Simulation summary

intermetallic TiMo₆Al (C2/m) | LDA | average DOS within approximately ±0.4 eV of the Fermi level: 0.733 states/eV per atom
tin germanide SnGe₁₁ (Pm) | PBEsol | average DOS within approximately ±0.4 eV of the Fermi level: 0.069 states/eV per atom
zirconium titanium tin selenide ZrTi₂SnSe₈ (P2) | MS1 | average DOS within approximately ±0.4 eV of the Fermi level: 0.177 states/eV per atom
intermetallic WPt₆Zn (P4/mmm), neutral W vacancy, 32-atom cell | PBEsol | average DOS within approximately ±0.4 eV of the Fermi level: 0.587 states/eV per atom